Calculated properties

Compound	Symmetry	Functional	Result
MgNb2O12W2	#146	r2SCAN, of the electrons alone, at long wavelengths	refractive index 2.329; birefringence 0.084
Ge4K2Lu3Zn6	#156	DFT-r2SCAN	volume 22 Å³ per atom
B2CHf4Sn2	#166	DFT-r2SCAN	resistivity at 300 K 16 μΩ cm
stannite BeCu2S4Sn	-	DFT-r2SCAN	volume 18 Å³ per atom
IMgSbSe2	#12	DFT-r2SCAN	electronic permittivity by r2SCAN 8.08
KCaBO3	C2/m	a learned potential, which relaxed it where DFT didn't	volume, as a learned potential alone relaxes it 13.30 Å³ per atom; formation energy, as a learned potential alone relaxes it -2.867 eV per atom; energy above rivals, as a learned potential alone relaxes it -14 meV per atom
BiCu2S4Y	#156	Slack's formula on r2SCAN's elastic constants	lattice thermal conductivity at 300 K by Slack's formula 3.5 W/(m K)
CsSbB2O6	Pna21	DFT-r2SCAN	net magnetic moment 0.0 μB per atom